## B$_{2}$KO$_{6}$Sb (#9)
r2SCAN shifted to the HSE06 gap results
long-wavelength index of refraction: 1.67
high-frequency dielectric constant: 2.77
n(589 nm): 1.68
birefringence Δn at long wavelengths: 0.082
birefringence at 589 nm: 0.085
Abbe number (ν$_{d}$): 56